DFT results

Ti2N (P42/mnm), I trapped at a vacancy of Ti, I next to 8 Ti and 2 N, host N displaced off the lattice sites
functional: RPBE on rescaled r2SCAN geometries
remark: not checked against measurements; the lowest interstitial has a host atom off its site, which may take a high barrier to reach; in the undisturbed crystal it would dissolve less, bind to vacancies more strongly and perhaps move faster; the small cell strains the interstitial, raising its energy
Eb of interstitial I to the vacancy (no ZPE, Eb > 0 for attraction): 5.17 eV
I–vacancy binding energy (relative to interstitial I, positive for attraction, with r2SCAN ZPE correction): 5.18 eV